## model 2 of an amorphous SiO2 film on amorphous InGaZnO4, added N atom (bonded to 1 N at 1.09 Å; 4.8 Å into the amorphous InGaZnO4 from the interface) at an O vacancy with 2 N in place of 2 O beside it (charge +5; spin moment 1 μB; 4.0 Å into the amorphous InGaZnO4 from the interface) in a stack
HSE results
remark: one small model of the interface; includes a wider rearrangement of the stack; an unsure alignment; atoms move off their sites; the defect has rebonded away from its first site
intrinsic-atomic-orbital (IAO) charge of N (ground state): 0.04 e

## SiO2/GaN(1-100), N atom (bonded to 4 Ga at 1.92 to 1.99 Å; 3.3 Å from the defect's centre; 3.5 Å into the GaN from the interface) at an N vacancy (charge -1; 4.4 Å into the GaN from the interface) in a stack
HSE results
remark: one small model of the interface
intrinsic-atomic-orbital (IAO) charge of N (ground state): -0.86 e

## Al0.25Ga0.75N/Si3N4 heterostructure formed on the polar surfaces of Al0.25Ga0.75N, N atom (bonded to 1 H at 1.00 Å and 2 Si at 1.67 to 1.73 Å; bonded to the added H; 3.9 Å into the amorphous Si3N4 from the interface at the N face (000-1) of Al0.25Ga0.75N) at interstitial H (charge +1; 4.7 Å into the amorphous Si3N4 from the interface at the N face (000-1) of Al0.25Ga0.75N) in a stack
HSE results
remark: one small model of the interface
intrinsic-atomic-orbital (IAO) charge of N (ground state): -1.03 e

## GaN/Si3N4 heterostructure formed on the polar surfaces of GaN, N atom (bonded to 1 H at 1.02 Å and 3 Ga at 1.92 to 1.95 Å; 3.2 Å from the defect's centre; 1.0 Å into the GaN from the interface at the N face (000-1) of GaN) at a Si dangling bond (backed by three N) with added OH (charge 0; 1.4 Å into the amorphous Si3N4 from the interface at the N face (000-1) of GaN) in a stack
HSE results
remark: one small model of the interface
intrinsic-atomic-orbital (IAO) charge of N (ground state): -0.84 e